| crystal | symmetry | system | method | remark | density of states within about 0.4 eV of the Fermi level [states/eV per atom] |
|---|---|---|---|---|---|
| Ag5LiF6 | P-3m1 | on the lattice of Na5LiF6 | DFT-PBE | doubtful | 0.115 |